Calculated properties

When HF on Ru(0001) bearing a (2×2) quarter layer of O at hcp sites (molecular adsorption, coverage 0.99 nm⁻²) is calculated with RPBE (remark: not checked against measurements), the adsorption energy (negative if bound) is -0.16 eV.
When 2,3-dimethyl-1,3-butadiene adsorbed on α-cristobalite SiO2(101) with 4.9 single silanols per nm² (coverage 0.61 per nm², intact) is calculated with HSE06-D3//r2SCAN+rVV10 (remark: the same calculation in r2SCAN+rVV10 missed its lab check), the adsorption energy (negative if bound) is -0.66 eV.
We ran RPBE-D3//r2SCAN+rVV10 on chlorine adatom on amorphous HfO$_{2}$ with a surface OH density of 6.7 per nm² (0.84 adsorbates per nm²) (remark: not checked against measurements; one small patch, and a learned potential made the glass) and found that its adsorption energy (negative if bound) is -1.36 eV and its adsorption energy (against half a free Cl2 molecule) is -0.07 eV.
When HF on amorphous Al$_{2}$O$_{3}$ with 7.2 OH/nm² (molecular adsorption, coverage 0.90 nm⁻²) is calculated with RPBE-D3//r2SCAN+rVV10 (remark: not checked against measurements; one small patch, and a learned potential made the glass; the surface is metastable, as it has a lower form; at best metastable, as a reacted form is lower in r2SCAN+rVV10), the adsorption energy (negative if bound) is -0.82 eV.
We ran r2SCAN+rVV10 on tricarbonyl(2,3-dimethylbutadiene)ruthenium adsorbed on bare Mo(110) (molecular adsorption, coverage 0.89 nm⁻²) (remark: this method missed its lab check; at best metastable, as a reacted form is lower in r2SCAN+rVV10) and found that its adsorption energy (negative if bound) is -5.60 eV.
When (benzene)(1,3-cyclohexadiene)ruthenium adsorbed on Si(100)-(2×1), with one H on each dimer atom (molecular adsorption, coverage 0.85 nm⁻²) is calculated with RPBE-D3//r2SCAN+rVV10 (remark: not checked against measurements), the adsorption energy (negative if bound) is -0.55 eV.
When Si$_{2}$H$_{6}$ on the Si-terminated TiSi$_{2}$(111) slab (Strukturbericht C54, initial Br adatom density 8.8 per nm²) (supercell area of 1.36 nm²) is calculated with optB88-vdW//rev-vdW-DF2 (remark: the same calculation in rev-vdW-DF2 missed its lab check on clean surfaces; the surface itself rearranges; the layer has a lower arrangement that the search missed; may include a further rebuilding of the surface; the layer is metastable), the adsorption energy (negative if bound) is -0.43 eV.
When the AlCl₃/β-Si₃N₄(0001) adsorption system, bare surface (coverage 0.67 per nm², intact) is calculated with ωB97M-V//r2SCAN+rVV10 (remark: not checked against measurements; counts from the monomer, though the vapour can be largely dimers; the surface is metastable, as it has a lower form; at best metastable, as a reacted form is lower in r2SCAN+rVV10), the adsorption energy (negative if bound) is -4.28 eV.